DFT results

formula & space group & system & functional & remark & result \\
\hline
M'-gadolinium orthotantalate & - & cadmium at the gadolinium position (Cd_Gd), 1 of 4 replaced & DFT-r2SCAN & - & substitution energy 8.97 eV \\
orthorhombic GaAlSb2 & No. 21 & silicon at the antimony position (Si_Sb), 1 of 16 replaced & DFT-PBEsol & - & density of states within about 0.4 eV of the Fermi level 0.358 states/eV per atom \\
Ti2Si2MoC5 & R3m & neutral C vacancy (next to 1 Mo and 3 Si), 40-atom cell & DFT-r2SCAN & - & mean outward shift of the defect site's first shell of neighbours -0.136 Å; largest shift of a host atom 0.423 Å \\
cubic Rb2MnI6 & No. 225 & neutral rubidium interstitial (Rb_i), 36-atom cell, μ_i = μ_i(pure element) & r2SCAN+rVV10 & doubtful: it includes the strain energy of another functional's geometry & formation energy -2.64 eV \\
Nb4W3 & R-3m & (0001) surface, 19.4 Å film & DFT-PBEsol & doubtful & density of states within about 0.2 eV of the Fermi level 0.697 states/eV per atom \\
monoclinic SrCuNiF6 & No. 5 & - & TASK & - & largest spin moment on one atom 1.798 μB \\
rhombohedral Ba8Rh3Ag & No. 166 & neutral vacant rhodium site (Vac_Rh), supercell size: 24 atoms & DFT-PBEsol & - & density of states within about 0.4 eV of the Fermi level 0.670 states/eV per atom \\
fluorite-type gold dialuminide & - & rhenium at the gold position (Re_Au), 1 of 16 replaced & DFT (LDA) & doubtful: it includes the strain energy of another functional's geometry & substitution energy 2.38 eV \\
orthorhombic NbMoSe3Te & No. 31 & nanosheet, 2 ML & r2SCAN+D3(BJ) & - & density of states within about 0.2 eV of the Fermi level 0.756 states/eV per atom \\
Rh5In6 & Immm & - & DFT-r2SCAN & - & formation energy -0.50 eV/atom \\
Ca2Ni2GaC & Immm & (100) surface, 6.0 Å film & MACE-MPA-0 (machine-learned potential) & - & surface energy 1.10 J/m2 \\
orthorhombic KLiCu2Br4 & No. 23 & - & DFT-HSE06 & - & calculated smallest direct gap 4.309 eV \\
Al6N2P3As & Cm & neutral P-on-N antisite (site 2 of 2), 36-atom cell & DFT-HSE06 & - & calculated widest gap near the Fermi level 1.455 eV; calculated gap between filled and empty levels 1.455 eV \\
In2Al3P5 & R3m & - & DFT-r2SCAN & - & calculated band gap 1.43 eV \\
Mg5Cu & - & film, in (10-10) orientation,, thickness ≈ 9 Å, indexed as {11-20} in the underlying hexagonal cell & DFT-PBEsol & - & work function 3.51 eV \\
B1 baria & - & zirconium at the barium position (Zr_Ba), 1 of 16 replaced & DFT (LDA) & - & largest spin moment on one atom 0.001 μB \\